Computed values

DD-PBE0 + transition-state theory with r²SCAN prefactors gives interstitial H in amorphous In-Ga-Mg oxide (In:Ga:Mg = 1:1:1) (mean over sites) (remark: a learned potential made the glass; not checked against measurements; only 9 of 18 sites gave a value; a larger cell would probably lower r2SCAN's barrier at some sites) a base-10 logarithm of the transition-state-theory rate (per second) for metal-bound H to hydroxyl conversion over the lowest barrier, q = -1, 100 °C of -2.1, a base-10 logarithm of the transition-state-theory rate (per second) for metal-bound H to hydroxyl conversion over the lowest barrier, q = -1, 250 °C of 2.2 and a base-10 logarithm of the transition-state-theory rate (per second) for metal-bound H to hydroxyl conversion over the lowest barrier, q = -1, 400 °C of 4.7.
HSE06 (relaxed in HSE06) + transition-state theory with r²SCAN prefactors predicts that the F-for-O substitution in amorphous In-Zn oxide with 2 In to every 1 Zn (per-site values, averaged) (remark: a learned potential made the glass; not checked against measurements; a lower hop is often missed; one hop doesn't show how mobile it is) has a log10(rate/s⁻¹) of the lowest-barrier F hop to a new site, q = +1, T = 100 °C of -3.6, a log10(rate/s⁻¹) of the lowest-barrier F hop to a new site, q = +1, T = 250 °C of 1.3 and a log10(rate/s⁻¹) of the lowest-barrier F hop to a new site, q = +1, T = 400 °C of 4.0.
DD-PBE0 + transition-state theory with r²SCAN prefactors gives the fluorine-on-oxygen substitutional defect in amorphous indium-gallium-zinc oxide (In:Ga:Zn molar ratio of 2:1:3) (per-site values, averaged) (remark: a learned potential made the glass; not checked against measurements; a lower hop is often missed; one hop doesn't show how mobile it is) a log10(rate/s⁻¹) of the lowest-barrier F hop to a new site, q = +1, T = 100 °C of -12.9, a log10(rate/s⁻¹) of the lowest-barrier F hop to a new site, q = +1, T = 250 °C of -5.6 and a log10(rate/s⁻¹) of the lowest-barrier F hop to a new site, q = +1, T = 400 °C of -1.6.
HSE06 + transition-state theory with r²SCAN prefactors gives an interstitial H2 molecule in amorphous In-Ga-Zn oxide (In:Ga:Zn = 4:2:3) (mean over sites beside voids) (remark: a learned potential made the glass; not checked against measurements) a log10(Γ/s⁻¹) for H2 site-to-site hopping via the lowest barrier, q = 0, T = 100 °C of -5.6, a log10(Γ/s⁻¹) for H2 site-to-site hopping via the lowest barrier, q = 0, T = 250 °C of -0.4 and a log10(Γ/s⁻¹) for H2 site-to-site hopping via the lowest barrier, q = 0, T = 400 °C of 2.5.
DD-PBE0 + transition-state theory with r²SCAN prefactors predicts that F_O in low-density a-InGaZnO4 (5.24 g/cm³) (per-site values, averaged) (remark: a learned potential made the glass; not checked against measurements; a lower hop is often missed; one hop doesn't show how mobile it is) has a log10(rate/s⁻¹) of the lowest-barrier F hop to a new site, q = +1, T = 100 °C of -4.6, a log10(rate/s⁻¹) of the lowest-barrier F hop to a new site, q = +1, T = 250 °C of 0.5 and a log10(rate/s⁻¹) of the lowest-barrier F hop to a new site, q = +1, T = 400 °C of 3.4.
HSE06 (relaxed in HSE06) + transition-state theory with r²SCAN prefactors predicts that interstitial hydrogen in amorphous indium silicon zinc oxide (In:Si:Zn = 3:1:2) (per-site values, averaged) (remark: a learned potential made the glass; not checked against measurements) has a log₁₀ Γ (Γ in s⁻¹), minimum-barrier O-to-O proton hop, charge +1, T = 100 °C of 5.0, a log₁₀ Γ (Γ in s⁻¹), minimum-barrier O-to-O proton hop, charge +1, T = 250 °C of 7.3 and a log₁₀ Γ (Γ in s⁻¹), minimum-barrier O-to-O proton hop, charge +1, T = 400 °C of 8.7.
HISS + transition-state theory with r²SCAN prefactors gives F on O's site in amorphous Ga-Zn oxide (Ga:Zn = 1:2) (mean over sites) (remark: a learned potential made the glass; not checked against measurements; a lower hop is often missed; one hop doesn't show how mobile it is) a log10(rate/s⁻¹) of the lowest-barrier F hop to a new site, q = +1, T = 100 °C of -11.6, a log10(rate/s⁻¹) of the lowest-barrier F hop to a new site, q = +1, T = 250 °C of -4.5 and a log10(rate/s⁻¹) of the lowest-barrier F hop to a new site, q = +1, T = 400 °C of -0.5.
DD-PBE0 + transition-state theory with r²SCAN prefactors predicts that V_O in a-In-Si-O (In:Si = 5:1) (per-site values, averaged) (remark: a learned potential made the glass; not checked against measurements; in r2SCAN it would probably ionise first at most sites; a larger cell would probably lower r2SCAN's barrier at most sites) has a log10 of the vacancy jump rate in Hz at 100 °C, lowest-barrier jump, charge state 0 of -6.1, a log10 of the vacancy jump rate in Hz at 250 °C, lowest-barrier jump, charge state 0 of -0.6 and a log10 of the vacancy jump rate in Hz at 400 °C, lowest-barrier jump, charge state 0 of 2.5.